Simulation summary

antimony(0001) bonded to 4H-structured silicon carbide (10−10) by r2SCAN+rVV10 (remark: this method failed its lab check) -> work of interfacial separation per unit area 1.46 J/m², wetting angle θ 0 deg